[optB88-vdW] WOF3 in Cmcm, +0.8% isotropic strain within the (100) plane: volume per atom = 12.9 Å³ per atom
[DFT (PBEsol)] Rb2CaCd2O4 in C2/m (remark: doubtful): directionally averaged hole effective mass (harmonic mean) = 1.797 mₑ
[PET-OMAD-S (machine-learned potential)] ordered PdTe1.75Se0.25 in P3m1: bulk modulus B = 72 GPa
[HSE06 hybrid DFT] Zn2Cd4SeTe5 in P3m1, +1.5% isotropic strain within the (0001) plane: unit cell dimension a = 4.557 Å, lattice parameter c = 21.84 Å, mass density = 5.485 g/cm³, nearest-neighbor distance averaged over all atoms = 2.716 Å, minimum first-shell distance around Cd = 2.737 Å, longest Cd–X distance (X = first-shell neighbor) = 2.839 Å
[DFT-LDA] YIn3Sc4Te4 in I4mm: density of states within about 0.4 eV of the Fermi energy = 0.928 states/eV per atom
[SCAN] RuPt in P4/mmm, +3.6% shear strain between [100] and [001]: density of states within about 0.2 eV of the Fermi energy = 1.208 states/eV per atom, avg. Fermi velocity vF = 5.272 10⁵ m/s, elastic strain energy = 13.04 meV per atom, shear component of the stress tensor = 8.209 GPa
[rVV10] TiTeH2 in R-3m: density of states within about 0.2 eV of the Fermi energy = 0.207 states/eV per atom, shear modulus (VRH average) = 20.49 GPa, VRH-averaged elastic modulus E = 54.26 GPa, elastic stiffness c11 = 160.4 GPa, elastic stiffness c12 = 50.19 GPa, elastic stiffness c13 = 14.10 GPa
[MEAM (force field)] aluminium nitride (AlN), -1.2% isotropic strain within the (10-10) plane: elastic strain energy = 2.738 meV per atom, mean in-plane stress σ∥ (positive = tensile) = -3.283 GPa